First-principles data

ωB97M-V//ωB97X-D3(BJ) run on gaseous ScHEt2, name: diethylhydridoscandium finished: Sc 3d share of the extra electron's orbital in the rearranged anion = 39 %, Sc 4s share of the extra electron's orbital in the rearranged anion = 29 %, share of the extra electron's orbital in the rearranged anion that lies outside the free atoms' occupied shells = 26 %, root-mean-square radius of the extra electron's orbital in the rearranged anion = 2.2 Å